Simulation summary

[r²SCAN] orthorhombic Mn2IrAl (Cmcm, orthorhombic): magnetization M = 0.0 μB per atom